PET-OMAD-S (machine-learned potential) predicts that LuIn₂Al (P4/mmm) has an average volume per atom of 21.6 Å³ per atom.